ordered MgTe$_{0.25}$Se$_{0.75}$ (space group No. 121)
functional: derived from diffusion Monte Carlo on cohesion (with LDA's fixed nodes) and from the RPA on formation and cohesion (on r2SCAN's orbitals)
cohesive-energy deficit in the random-phase approximation (RPA): 0.19 eV per atom

Ti$_{2}$NiB$_{2}$ (space group No. 127)
functional: r²SCAN
net spin moment: 0.00 μ_B/atom

V$_{3}$C (space group No. 182), (10$\bar{1}$1) slab
functional: r²SCAN
vacuum work function: 3.66 eV

MgGaF$_{5}$ (space group No. 20)
functional: r2SCAN+rVV10
atomic volume: 10.8 Å³ per atom

wurtz-stannite Li$_{2}$CdSiS$_{4}$
functional: r²SCAN
formation enthalpy: -1.14 eV per atom

Mn$_{5}$CuGa$_{4}$ (space group No. 123)
functional: r²SCAN
formation enthalpy: -0.18 eV per atom

CrVO3 (space group R-3)
functional: r2SCAN+U
maximum on-site magnetic moment: 2.41 μB
saturation magnetic polarisation J$_{s}$: 0.00 T
min(E$_{non}$-FM) − E$_{FM}$: -22 meV per magnetic atom

cubic lithium bismuthide (space group No. 225)
functional: HSE06
theoretical band-gap energy: 0.80 eV
lab value: band gap = 0.7 eV (thermal gap)